* tetragonal Ti<sub>2</sub>Pd<sub>9</sub>Au (P4/mmm, no. 123): DFT-r2SCAN optical reflectivity R at 450 nm 63 %, optical reflectivity R at 550 nm 65 %, optical reflectivity R at 633 nm 66 %, optical reflectivity R at 650 nm 66 %
* hexagonal LaNi<sub>2</sub>B (P6<sub>2</sub>22, no. 180): DFT-r2SCAN optical reflectivity R at 450 nm 57 %, optical reflectivity R at 550 nm 57 %, optical reflectivity R at 633 nm 59 %, optical reflectivity R at 650 nm 60 %
* Ca2Pt3CuAs4 (P-4m2): DFT-r2SCAN optical reflectivity R at 450 nm 33 %, optical reflectivity R at 550 nm 40 %, optical reflectivity R at 633 nm 55 %, optical reflectivity R at 650 nm 58 %
* Mg2IrIn (P4/mmm): DFT-r2SCAN optical reflectivity R at 450 nm 57 %, optical reflectivity R at 550 nm 66 %, optical reflectivity R at 633 nm 68 %, optical reflectivity R at 650 nm 68 %
* monoclinic La<sub>7</sub>Zn<sub>3</sub> (C2/m, no. 12): DFT-r2SCAN optical reflectivity R at 450 nm 67 %, optical reflectivity R at 550 nm 70 %, optical reflectivity R at 633 nm 68 %, optical reflectivity R at 650 nm 68 %
* orthorhombic Fe<sub>6</sub>NiRh (Cmmm, no. 65): DFT-r2SCAN optical reflectivity R at 450 nm 53 %, optical reflectivity R at 550 nm 55 %, optical reflectivity R at 633 nm 57 %, optical reflectivity R at 650 nm 58 %
* monoclinic Hf<sub>2</sub>IrCu (P2<sub>1</sub>/m, no. 11): DFT-r2SCAN optical reflectivity R at 450 nm 47 %, optical reflectivity R at 550 nm 50 %, optical reflectivity R at 633 nm 53 %, optical reflectivity R at 650 nm 54 %
* La2Pd6GaB (Pmmn): DFT-r2SCAN optical reflectivity R at 450 nm 45 %, optical reflectivity R at 550 nm 48 %, optical reflectivity R at 633 nm 50 %, optical reflectivity R at 650 nm 50 %
* monoclinic Ca<sub>3</sub>AlSi<sub>3</sub> (C2/m, no. 12): DFT-r2SCAN optical reflectivity R at 450 nm 47 %, optical reflectivity R at 550 nm 45 %, optical reflectivity R at 633 nm 42 %, optical reflectivity R at 650 nm 42 %
* rhombohedral Pb<sub>2</sub>AsAt (R-3m, no. 166): r2SCAN+rVV10 optical reflectivity R at 450 nm 65 %, optical reflectivity R at 550 nm 57 %, optical reflectivity R at 633 nm 54 %, optical reflectivity R at 650 nm 53 %
* trigonal PtCuAg (P3m1, no. 156): DFT-r2SCAN optical reflectivity R at 450 nm 57 %, optical reflectivity R at 550 nm 63 %, optical reflectivity R at 633 nm 66 %, optical reflectivity R at 650 nm 67 %
* orthorhombic Zr<sub>2</sub>Ir<sub>3</sub>Si<sub>4</sub> (Cmce, no. 64): DFT-r2SCAN optical reflectivity R at 450 nm 45 %, optical reflectivity R at 550 nm 49 %, optical reflectivity R at 633 nm 52 %, optical reflectivity R at 650 nm 52 %
* monoclinic Cu<sub>2</sub>Au<sub>3</sub>Ga<sub>2</sub> (C2/m, no. 12): DFT-r2SCAN optical reflectivity R at 450 nm 60 %, optical reflectivity R at 550 nm 73 %, optical reflectivity R at 633 nm 77 %, optical reflectivity R at 650 nm 77 %
* orthorhombic HfRh<sub>2</sub> (Cmmm, no. 65): DFT-r2SCAN optical reflectivity R at 450 nm 50 %, optical reflectivity R at 550 nm 51 %, optical reflectivity R at 633 nm 53 %, optical reflectivity R at 650 nm 53 %
* tetragonal TaV<sub>5</sub>W<sub>4</sub> (P4/mmm, no. 123): DFT-r2SCAN optical reflectivity R at 450 nm 55 %, optical reflectivity R at 550 nm 55 %, optical reflectivity R at 633 nm 54 %, optical reflectivity R at 650 nm 54 %
* rhombohedral CaY<sub>2</sub>Ag<sub>2</sub>Al<sub>7</sub> (R-3m, no. 166): DFT-r2SCAN optical reflectivity R at 450 nm 58 %, optical reflectivity R at 550 nm 60 %, optical reflectivity R at 633 nm 59 %, optical reflectivity R at 650 nm 59 %
* orthorhombic La<sub>2</sub>CuZn<sub>5</sub> (Cmcm, no. 63): DFT-r2SCAN optical reflectivity R at 450 nm 57 %, optical reflectivity R at 550 nm 59 %, optical reflectivity R at 633 nm 60 %, optical reflectivity R at 650 nm 61 %
* trigonal Li<sub>3</sub>Ag<sub>4</sub>Zn<sub>2</sub> (P-3m1, no. 164): DFT-r2SCAN optical reflectivity R at 450 nm 88 %, optical reflectivity R at 550 nm 91 %, optical reflectivity R at 633 nm 92 %, optical reflectivity R at 650 nm 92 %
* tetragonal La<sub>2</sub>Pt<sub>3</sub>Al<sub>4</sub>Ge (P-4m2, no. 115): DFT-r2SCAN optical reflectivity R at 450 nm 51 %, optical reflectivity R at 550 nm 50 %, optical reflectivity R at 633 nm 55 %, optical reflectivity R at 650 nm 55 %
* Na2Cu2S3 (C2/m): DFT-r2SCAN optical reflectivity R at 450 nm 13 %, optical reflectivity R at 550 nm 15 %, optical reflectivity R at 633 nm 17 %, optical reflectivity R at 650 nm 16 %
* Ag2Mg2F7 (Fd-3m): DFT-r2SCAN optical reflectivity R at 450 nm 5 %, optical reflectivity R at 550 nm 5 %, optical reflectivity R at 633 nm 3 %, optical reflectivity R at 650 nm 2 %
* Y3Ir2 (R-3): DFT-r2SCAN optical reflectivity R at 450 nm 52 %, optical reflectivity R at 550 nm 55 %, optical reflectivity R at 633 nm 54 %, optical reflectivity R at 650 nm 53 %
* Ce2OsN3 (Immm): DFT-r2SCAN optical reflectivity R at 450 nm 30 %, optical reflectivity R at 550 nm 49 %, optical reflectivity R at 633 nm 59 %, optical reflectivity R at 650 nm 60 %
* Ba2In3Al4Sn (P-4m2): DFT-r2SCAN optical reflectivity R at 450 nm 63 %, optical reflectivity R at 550 nm 61 %, optical reflectivity R at 633 nm 60 %, optical reflectivity R at 650 nm 60 %